compound & system & functional & remark & A$_{iso}$(¹³C) [MHz] & ¹³C anisotropic hyperfine parameter b (A∥ = a + 2b) [MHz] & Voronoi atomic spin population ρ [electrons] & net s-electron spin within the atom's projector augmented-wave sphere [electrons] & p-projected spin magnetization within the atom's PAW sphere [electrons] \\
\hline
4H-carborundum & beryllium–aluminum complex (Be$_\text{Si}$–Al$_\text{Si}$), 4H polytype, charge -1, spin 1, on the hexagonal site of Si and the hexagonal site of Si, about C1 symmetry, nucleus: C with 2 Si at 1.84 to 1.85 Å, 1 Be at 1.85 Å and 1 Al at 2.00 Å, 3.2 Å from the atom with the most spin & DFT-HSE06 & the ground state is unsure & 22.9 & 18.1 & 0.425 & 0.014 & 0.241 \\